formula & system & theory & remark & Bader charge of O (ground state) [e] \\
\hline
(0001)-oriented hexagonal La2O3 with a hydroxylated surface carrying 10.0 OH sites per nm² & O atom (bonded to Mo, and to La of the surface) of intact adsorbed MoO2Cl2, coverage 0.83 per nm² & r2SCAN on r2SCAN+rVV10 geometries & one of several forms of this termination; the surface is metastable, as it has a lower form; partly dissociated, with a bond stretched by over 18%; a bond of the surface opens & -0.94 \\